{"compound": "C_O with added H near the a-SiO2/a-InGaZnO4 interface", "system": "z = 1.2 Å into amorphous SiO2, with z = 0 at interface 1", "method": "HISS", "remark": "one site in one model; not checked against measurements", "hydrogen binding energy (positive when bound, relative to the free atom) for a charge-conserving reaction at q = 0 [eV]": 4.27, "hydrogen binding energy (positive when bound, relative to the free atom) for a charge-conserving reaction at q = -1 [eV]": 4.55}